a-SiO₂ surface at a coverage of 4.1 F nm⁻², etch step (*O)SiF3 + NF3(g) → *ONF2 + SiF4(g) (NF3 breaking the last Si-O back bond; once the site has reacted with 2 HF), at the Si that starts bonded to F at 1.56, F at 1.57, F at 1.57 and O at 1.60 Å, whose 1.60 Å bond breaks, 1.45 nm² cell
functional: HSE06-D3(BJ)//r2SCAN+rVV10
remark: not checked against measurements; one patch of a glass that a learned potential made; one site of one small amorphous model; the surface is metastable, as it has a lower form
E_ads = E(surface + reactant) − E(surface) − E(reactant): -0.12 eV
ΔE (separated reactants → separated products): -0.23 eV

Si(111):CH₃ (one CH₃ bound to each first-layer Si), etch step (*Si)3Si(CH3) + HCl(g) → (*Si)3SiCl + CH4(g) (HCl replacing CH3), 1.15 nm² cell
functional: HSE06-D3(BJ)//r2SCAN+rVV10 with a CCSD(T) cluster correction
remark: not checked against measurements
E_ads = E(surface + reactant) − E(surface) − E(reactant): -0.13 eV
ΔE (separated reactants → separated products): -1.26 eV
reaction energy ΔEr (free reactants to adsorbed products, desorption excluded): -1.36 eV
desorption energy E_des of the volatile product: 0.10 eV